DFT results

We ran PET-OMat-S (machine-learned potential) on the (010) surface of InGaAs2 [Cm] (6.3 Å film) and found that its specific surface energy is 0.5 J/m². We ran GGA-PBEsol on the (001) surface of rock-salt ScS [Fm-3m] (7.7 Å film) and found that its specific surface energy is 0.6 J/m². When the (010) surface of intermetallic Ta2W2Mo [Fmm2] (6.8 Å film) is calculated with GGA-PBEsol, the specific surface energy is 3.2 J/m². We ran rigid-ion Morse (force field) on the (100) surface of ZrSiO4 [I-4m2] (3.7 Å film) and found that its specific surface energy is 1.6 J/m². When the (100) surface of platinum nickel germanide (PtNiGe2) [Pmn2_1] (3.6 Å film) is calculated with optB86b-vdW (remark: doubtful: it includes the strain energy of another functional's geometry), the specific surface energy is 1.1 J/m². When the (010) surface of indium gallium nitride (InGa2N3) [Imm2] (15.0 Å film) is calculated with rev-vdW-DF2 (remark: doubtful: it includes the strain energy of another functional's geometry), the specific surface energy is 1.8 J/m². We ran GGA-PBE on the (11-20) surface of Hg2SeTe [P3m1] (6.9 Å film) and found that its specific surface energy is 0.1 J/m². When the (100) surface of palladium sulfide (Pd4S) [P-42_1c] (5.1 Å film) is calculated with r²SCAN, the specific surface energy is 1.1 J/m². We ran SevenNet-0 (machine-learned potential) on the (100) surface of intermetallic Zr4AgCu [C2/m] (17.1 Å film) and found that its specific surface energy is 1.8 J/m². When the (11-20) surface of gamma-MoC (5.8 Å film) is calculated with GGA-PBEsol (remark: doubtful: it includes the strain energy of another functional's geometry), the specific surface energy is 3.8 J/m². We ran MEAM (force field) on the (100) surface of intermetallic CoNi3 [I4/mmm] (6.9 Å film) and found that its specific surface energy is 1.9 J/m². When the (010) surface of intermetallic Ti2TaMo3 [Cmmm] (6.9 Å film) is calculated with PET-OMAD-S (machine-learned potential), the specific surface energy is 2.4 J/m². We ran r²SCAN on the (0001) surface of Cu3Sn [P63/mmc] (6.3 Å film) and found that its specific surface energy is 1.1 J/m². When the (110) surface of zinc-blende AlP [F-43m] (11.6 Å film) is calculated with GGA-PBE (remark: doubtful: it includes the strain energy of another functional's geometry), the specific surface energy is 0.9 J/m². When the (001) surface of molybdenum cobalt boride (MoCo2B4) [Immm] (18.6 Å film) is calculated with GGA-PBEsol (remark: doubtful: it includes the strain energy of another functional's geometry), the specific surface energy is 2.6 J/m². We ran SCAN on the (11-20) surface of indium aluminum antimonide (InAl2Sb3) [P3m1] (8.9 Å film) (remark: doubtful: it includes the strain energy of another functional's geometry) and found that its specific surface energy is 0.6 J/m². We ran GGA-PBE on the (110) surface of intermetallic Ti2CoAl3 [P4mm] (6.1 Å film) (remark: doubtful: it includes the strain energy of another functional's geometry) and found that its specific surface energy is 1.7 J/m². When the (010) surface of TaNbAsP [Imm2] (10.2 Å film) is calculated with PET-MAD-S 1.6 (machine-learned potential), the specific surface energy is 2.6 J/m². We ran SevenNet-0 (machine-learned potential) on the (001) surface of Cr3S4-type Co3Se4 (10.6 Å film) and found that its specific surface energy is 0.8 J/m². When the (101) surface of Pb4SiGe [P4/mmm] (12.4 Å film) is calculated with SevenNet-0 (machine-learned potential), the specific surface energy is 0.3 J/m². When the (001) surface of galena (PbS) (6.0 Å film) is calculated with GGA-PBE (remark: doubtful: it includes the strain energy of another functional's geometry), the specific surface energy is 0.1 J/m². When the (010) surface of monoclinic Ga2S3 [Cc] (13.1 Å film) is calculated with PET-OMat-S (machine-learned potential), the specific surface energy is 0.4 J/m². When the (001) surface of rock-salt NaF [Fm-3m] (4.7 Å film) is calculated with GGA-PBEsol, the specific surface energy is 0.3 J/m². When the (010) surface of hafnium zirconium oxide (HfZrO4) [Pmmn] (3.6 Å film) is calculated with LAK (remark: doubtful: it includes the strain energy of another functional's geometry), the specific surface energy is 1.1 J/m².